Computed values

compound & space group & method & result \\
\hline
Ba2Zn3Al5 & P-4m2 & DFT-r2SCAN & free-carrier plasma frequency 4.44 eV; v$_{F}$,rms 6.50 ×10⁵ m/s; bulk resistivity × electron mean free path 17.1 ×10⁻¹⁶ Ω m²; minimum plasma energy ħω_p 3.66 eV; ω$_{p}$,max 4.78 eV; product of resistivity and electron mean free path along the most favourable axis 14.5 ×10⁻¹⁶ Ω m² \\
trigonal As$_{2}$CaO$_{6}$Rb$_{3}$ & P$\bar{3}$m1 & DFT-r2SCAN & free-carrier plasma frequency 0.81 eV; v$_{F}$,rms 1.08 ×10⁵ m/s; bulk resistivity × electron mean free path 87.3 ×10⁻¹⁶ Ω m²; minimum plasma energy ħω_p 0.79 eV; ω$_{p}$,max 0.86 eV; product of resistivity and electron mean free path along the most favourable axis 81.8 ×10⁻¹⁶ Ω m² \\
orthorhombic Ag$_{2}$Ga$_{10}$Sn & Fmmm & DFT-r2SCAN & free-carrier plasma frequency 6.67 eV; v$_{F}$,rms 9.48 ×10⁵ m/s; bulk resistivity × electron mean free path 11.4 ×10⁻¹⁶ Ω m²; minimum plasma energy ħω_p 5.82 eV; ω$_{p}$,max 7.70 eV; product of resistivity and electron mean free path along the most favourable axis 8.90 ×10⁻¹⁶ Ω m² \\
orthorhombic AlPdPt$_{2}$Ti$_{3}$Zn$_{2}$ & Amm2 & DFT-r2SCAN & free-carrier plasma frequency 2.38 eV; v$_{F}$,rms 3.15 ×10⁵ m/s; bulk resistivity × electron mean free path 28.8 ×10⁻¹⁶ Ω m²; minimum plasma energy ħω_p 1.76 eV; ω$_{p}$,max 3.17 eV; product of resistivity and electron mean free path along the most favourable axis 16.1 ×10⁻¹⁶ Ω m² \\
MgHf2Co2 & P4/mbm & DFT-r2SCAN & free-carrier plasma frequency 2.71 eV; v$_{F}$,rms 2.33 ×10⁵ m/s; bulk resistivity × electron mean free path 16.7 ×10⁻¹⁶ Ω m²; minimum plasma energy ħω_p 2.46 eV; ω$_{p}$,max 2.82 eV; product of resistivity and electron mean free path along the most favourable axis 15.6 ×10⁻¹⁶ Ω m² \\
Cu5Au & Cmmm & DFT-r2SCAN & free-carrier plasma frequency 7.93 eV; v$_{F}$,rms 10.1 ×10⁵ m/s; bulk resistivity × electron mean free path 8.39 ×10⁻¹⁶ Ω m²; minimum plasma energy ħω_p 7.72 eV; ω$_{p}$,max 8.31 eV; product of resistivity and electron mean free path along the most favourable axis 7.97 ×10⁻¹⁶ Ω m² \\
orthorhombic AgAu$_{2}$Ca & Cmcm & DFT-r2SCAN & free-carrier plasma frequency 5.63 eV; v$_{F}$,rms 8.93 ×10⁵ m/s; bulk resistivity × electron mean free path 14.6 ×10⁻¹⁶ Ω m²; minimum plasma energy ħω_p 5.38 eV; ω$_{p}$,max 5.97 eV; product of resistivity and electron mean free path along the most favourable axis 13.1 ×10⁻¹⁶ Ω m² \\
orthorhombic Ag$_{4}$Pr$_{3}$Sn$_{4}$ & Immm & DFT-r2SCAN & free-carrier plasma frequency 2.88 eV; v$_{F}$,rms 6.25 ×10⁵ m/s; bulk resistivity × electron mean free path 39.3 ×10⁻¹⁶ Ω m²; minimum plasma energy ħω_p 2.16 eV; ω$_{p}$,max 3.57 eV; product of resistivity and electron mean free path along the most favourable axis 27.2 ×10⁻¹⁶ Ω m² \\
monoclinic PdS$_{2}$Sc$_{6}$Se$_{3}$ & C2/m & DFT-r2SCAN & free-carrier plasma frequency 2.55 eV; v$_{F}$,rms 3.17 ×10⁵ m/s; bulk resistivity × electron mean free path 25.5 ×10⁻¹⁶ Ω m²; minimum plasma energy ħω_p 1.98 eV; ω$_{p}$,max 2.96 eV; product of resistivity and electron mean free path along the most favourable axis 20.0 ×10⁻¹⁶ Ω m² \\
orthorhombic Co$_{3}$TaTi$_{2}$ & Imma & DFT-r2SCAN & free-carrier plasma frequency 3.51 eV; v$_{F}$,rms 3.29 ×10⁵ m/s; bulk resistivity × electron mean free path 14.7 ×10⁻¹⁶ Ω m²; minimum plasma energy ħω_p 3.47 eV; ω$_{p}$,max 3.59 eV; product of resistivity and electron mean free path along the most favourable axis 14.2 ×10⁻¹⁶ Ω m² \\
tetragonal MgPdSn$_{2}$Sr & P4/nmm & DFT-r2SCAN & free-carrier plasma frequency 4.27 eV; v$_{F}$,rms 6.61 ×10⁵ m/s; bulk resistivity × electron mean free path 18.9 ×10⁻¹⁶ Ω m²; minimum plasma energy ħω_p 3.40 eV; ω$_{p}$,max 4.64 eV; product of resistivity and electron mean free path along the most favourable axis 16.2 ×10⁻¹⁶ Ω m² \\
tetragonal CrMn$_{4}$Ti$_{3}$ & P4/mmm & DFT-r2SCAN & free-carrier plasma frequency 4.16 eV; v$_{F}$,rms 3.47 ×10⁵ m/s; bulk resistivity × electron mean free path 10.6 ×10⁻¹⁶ Ω m²; minimum plasma energy ħω_p 3.41 eV; ω$_{p}$,max 4.48 eV; product of resistivity and electron mean free path along the most favourable axis 8.98 ×10⁻¹⁶ Ω m² \\
orthorhombic CoFe$_{2}$Pt$_{5}$ & Pbam & DFT-r2SCAN & free-carrier plasma frequency 4.63 eV; v$_{F}$,rms 5.00 ×10⁵ m/s; bulk resistivity × electron mean free path 13.6 ×10⁻¹⁶ Ω m²; minimum plasma energy ħω_p 4.43 eV; ω$_{p}$,max 4.79 eV; product of resistivity and electron mean free path along the most favourable axis 11.7 ×10⁻¹⁶ Ω m² \\
monoclinic Fe$_{2}$Si$_{4}$Y$_{3}$ & C2/m & DFT-r2SCAN & free-carrier plasma frequency 1.62 eV; v$_{F}$,rms 2.32 ×10⁵ m/s; bulk resistivity × electron mean free path 48.4 ×10⁻¹⁶ Ω m²; minimum plasma energy ħω_p 1.23 eV; ω$_{p}$,max 1.98 eV; product of resistivity and electron mean free path along the most favourable axis 35.5 ×10⁻¹⁶ Ω m² \\
orthorhombic PtRu$_{3}$Ti$_{4}$ & Pmmm & DFT-r2SCAN & free-carrier plasma frequency 3.93 eV; v$_{F}$,rms 3.21 ×10⁵ m/s; bulk resistivity × electron mean free path 11.6 ×10⁻¹⁶ Ω m²; minimum plasma energy ħω_p 3.12 eV; ω$_{p}$,max 4.46 eV; product of resistivity and electron mean free path along the most favourable axis 9.47 ×10⁻¹⁶ Ω m² \\
rhombohedral Ag$_{2}$Al$_{2}$Ga & R$\bar{3}$m & DFT-r2SCAN & free-carrier plasma frequency 7.27 eV; v$_{F}$,rms 11.6 ×10⁵ m/s; bulk resistivity × electron mean free path 11.5 ×10⁻¹⁶ Ω m²; minimum plasma energy ħω_p 6.16 eV; ω$_{p}$,max 7.76 eV; product of resistivity and electron mean free path along the most favourable axis 10.5 ×10⁻¹⁶ Ω m² \\
tetragonal InNi$_{9}$Si$_{2}$ & P4/mmm & DFT-r2SCAN & free-carrier plasma frequency 2.38 eV; v$_{F}$,rms 1.89 ×10⁵ m/s; bulk resistivity × electron mean free path 20.4 ×10⁻¹⁶ Ω m²; minimum plasma energy ħω_p 1.89 eV; ω$_{p}$,max 2.59 eV; product of resistivity and electron mean free path along the most favourable axis 17.3 ×10⁻¹⁶ Ω m² \\
tetragonal Ga$_{3}$Ru$_{4}$V & I4/mmm & DFT-r2SCAN & free-carrier plasma frequency 4.45 eV; v$_{F}$,rms 3.83 ×10⁵ m/s; bulk resistivity × electron mean free path 10.9 ×10⁻¹⁶ Ω m²; minimum plasma energy ħω_p 3.85 eV; ω$_{p}$,max 4.72 eV; product of resistivity and electron mean free path along the most favourable axis 10.4 ×10⁻¹⁶ Ω m² \\
cubic AgGaPdZn & F$\bar{4}$3m & DFT-r2SCAN & free-carrier plasma frequency 8.46 eV; v$_{F}$,rms 12.2 ×10⁵ m/s; bulk resistivity × electron mean free path 8.36 ×10⁻¹⁶ Ω m² \\
orthorhombic TaTe$_{3}$ & Cmcm & r2SCAN+rVV10 & free-carrier plasma frequency 3.19 eV; v$_{F}$,rms 4.90 ×10⁵ m/s; bulk resistivity × electron mean free path 25.0 ×10⁻¹⁶ Ω m²; minimum plasma energy ħω_p 1.42 eV; ω$_{p}$,max 4.49 eV; product of resistivity and electron mean free path along the most favourable axis 12.9 ×10⁻¹⁶ Ω m² \\
KLiLaTe4 & P4/nmm & r2SCAN+rVV10 & free-carrier plasma frequency 4.55 eV; v$_{F}$,rms 9.27 ×10⁵ m/s; bulk resistivity × electron mean free path 27.6 ×10⁻¹⁶ Ω m²; minimum plasma energy ħω_p 0.10 eV; ω$_{p}$,max 5.57 eV; product of resistivity and electron mean free path along the most favourable axis 18.4 ×10⁻¹⁶ Ω m² \\
orthorhombic Ni$_{3}$Si$_{2}$Sr$_{2}$ & Pmma & DFT-r2SCAN & free-carrier plasma frequency 2.73 eV; v$_{F}$,rms 2.90 ×10⁵ m/s; bulk resistivity × electron mean free path 21.4 ×10⁻¹⁶ Ω m²; minimum plasma energy ħω_p 1.04 eV; ω$_{p}$,max 3.81 eV; product of resistivity and electron mean free path along the most favourable axis 11.5 ×10⁻¹⁶ Ω m² \\
orthorhombic La$_{4}$P$_{5}$Sr & Immm & r2SCAN+rVV10 & free-carrier plasma frequency 2.25 eV; v$_{F}$,rms 2.70 ×10⁵ m/s; bulk resistivity × electron mean free path 28.8 ×10⁻¹⁶ Ω m²; minimum plasma energy ħω_p 1.75 eV; ω$_{p}$,max 2.58 eV; product of resistivity and electron mean free path along the most favourable axis 22.3 ×10⁻¹⁶ Ω m² \\
monoclinic Ag$_{2}$Au$_{6}$Pd & C2/m & DFT-r2SCAN & free-carrier plasma frequency 6.78 eV; v$_{F}$,rms 10.6 ×10⁵ m/s; bulk resistivity × electron mean free path 11.9 ×10⁻¹⁶ Ω m²; minimum plasma energy ħω_p 6.26 eV; ω$_{p}$,max 7.40 eV; product of resistivity and electron mean free path along the most favourable axis 10.3 ×10⁻¹⁶ Ω m² \\
Co5Zn4 & I4/mmm & DFT-r2SCAN & free-carrier plasma frequency 5.57 eV; v$_{F}$,rms 5.31 ×10⁵ m/s; bulk resistivity × electron mean free path 11.2 ×10⁻¹⁶ Ω m²; minimum plasma energy ħω_p 5.57 eV; ω$_{p}$,max 5.58 eV; product of resistivity and electron mean free path along the most favourable axis 10.3 ×10⁻¹⁶ Ω m² \\
orthorhombic Mg$_{2}$Zr & Cmcm & DFT-r2SCAN & free-carrier plasma frequency 4.22 eV; v$_{F}$,rms 4.78 ×10⁵ m/s; bulk resistivity × electron mean free path 14.3 ×10⁻¹⁶ Ω m²; minimum plasma energy ħω_p 3.59 eV; ω$_{p}$,max 4.57 eV; product of resistivity and electron mean free path along the most favourable axis 12.3 ×10⁻¹⁶ Ω m² \\
orthorhombic CuPd$_{6}$Ti$_{2}$ & Fmmm & DFT-r2SCAN & free-carrier plasma frequency 3.06 eV; v$_{F}$,rms 3.16 ×10⁵ m/s; bulk resistivity × electron mean free path 19.2 ×10⁻¹⁶ Ω m²; minimum plasma energy ħω_p 2.49 eV; ω$_{p}$,max 3.59 eV; product of resistivity and electron mean free path along the most favourable axis 15.8 ×10⁻¹⁶ Ω m² \\
hexagonal SnTi$_{6}$Zn & P$\bar{6}$m2 & DFT-r2SCAN & free-carrier plasma frequency 1.61 eV; v$_{F}$,rms 2.03 ×10⁵ m/s; bulk resistivity × electron mean free path 41.1 ×10⁻¹⁶ Ω m²; minimum plasma energy ħω_p 1.40 eV; ω$_{p}$,max 1.97 eV; product of resistivity and electron mean free path along the most favourable axis 30.4 ×10⁻¹⁶ Ω m² \\
rhombohedral CoPtSi$_{4}$ & R$\bar{3}$m & DFT-r2SCAN & free-carrier plasma frequency 4.86 eV; v$_{F}$,rms 8.68 ×10⁵ m/s; bulk resistivity × electron mean free path 18.4 ×10⁻¹⁶ Ω m²; minimum plasma energy ħω_p 4.17 eV; ω$_{p}$,max 5.18 eV; product of resistivity and electron mean free path along the most favourable axis 16.2 ×10⁻¹⁶ Ω m² \\
rhombohedral S$_{2}$ScZr & R3m & DFT-r2SCAN & free-carrier plasma frequency 3.56 eV; v$_{F}$,rms 3.58 ×10⁵ m/s; bulk resistivity × electron mean free path 14.3 ×10⁻¹⁶ Ω m²; minimum plasma energy ħω_p 3.21 eV; ω$_{p}$,max 4.18 eV; product of resistivity and electron mean free path along the most favourable axis 10.1 ×10⁻¹⁶ Ω m² \\
ErNiIn & P-62m & DFT-r2SCAN & free-carrier plasma frequency 3.75 eV; v$_{F}$,rms 3.47 ×10⁵ m/s; bulk resistivity × electron mean free path 14.5 ×10⁻¹⁶ Ω m²; minimum plasma energy ħω_p 3.00 eV; ω$_{p}$,max 4.92 eV; product of resistivity and electron mean free path along the most favourable axis 8.86 ×10⁻¹⁶ Ω m² \\
orthorhombic ErGeNi & Pnma & DFT-r2SCAN & free-carrier plasma frequency 3.68 eV; v$_{F}$,rms 4.17 ×10⁵ m/s; bulk resistivity × electron mean free path 16.0 ×10⁻¹⁶ Ω m²; minimum plasma energy ħω_p 3.25 eV; ω$_{p}$,max 4.40 eV; product of resistivity and electron mean free path along the most favourable axis 10.8 ×10⁻¹⁶ Ω m² \\